La6Bi3SbTe2 [C2/m], neutral Bi vacancy (site 2 of 2), 36-atom cell | GGA-PBEsol (remark: doubtful: it relaxed to a cell whose proportions differ from the given one's by over 8%) | DOS near E_F (about ±0.4 eV) 0.503 states/eV per atom
BaNi3 [R-3m], (11-20) surface, 4.1 Å film | r²SCAN | calculated bandgap 0.0 eV
Cu2ZnSnSe4 [I-42m], Zr substituting for Cu, 1 in 10 | HSE06 (remark: doubtful) | M_tot per cell 0.250 Bohr magnetons | largest on-site spin moment 0.038 Bohr magnetons
SnWS2Se2 [P-6m2, No. 187], Pb_Sn, on 1 of 4 sublattice sites | r²SCAN+SOC (remark: doubtful: it includes the strain energy of another functional's geometry) | substitution energy 0.9 eV
PdAu2Cu2Zn2 [C2/m], (001) surface, 6.3 Å film | r²SCAN | E_surf 1.4 J/m²
chalcopyrite SnZnP2, Co_Zn, with 12.5% cobalt | GW (G0W0 from r²SCAN) | calculated max. energy gap near E_F 1.029 eV | calculated electronic gap between occupied and empty levels 1.029 eV [lab value: undoped SnZnP2 (I-42d): band gap = 1.66 eV]
Co9YSi2 [I41/amd, No. 141], As_Si, on 1 of 4 sublattice sites | r²SCAN | DOS near E_F (about ±0.4 eV) 0.891 states/eV per atom | spin polarization near E_F -52.72 % | M_tot per cell 26.22 Bohr magnetons | largest on-site spin moment 1.677 Bohr magnetons
Al5Cu2Ni2Co [P4mm, No. 99], (110) slab, 8.2 Å thick film | LDA (remark: doubtful: it includes the strain energy of another functional's geometry) | E_surf 1.9 J/m²
RuSrO3 [R-3c, No. 167], V_Ru×, 30-atom supercell, referenced to the pure elements | GGA-PBEsol (remark: doubtful) | E_f 1.4 eV
InCu2LaO4 [P-3m1, No. 164], (11-20) slab, 5.4 Å thick film | r²SCAN+rVV10 | E_surf 0.9 J/m²
Ta2TiGe3Si3 [C2, No. 5], (001) slab, 20.0 Å thick film | r²SCAN | E_surf 2.3 J/m²
Cu2GeTe3 [Cm], Sn substituting for Te (next to 2 Cu and 2 Ge), 1 in 15 | vdW-DF3-opt1 | DOS near E_F (about ±0.4 eV) 0.277 states/eV per atom